First-principles data

* iron orthotantalate (space group P2₁/c): r²SCAN (remark: not the ground state) minimum distance from Fe to any other atom 2.021 Å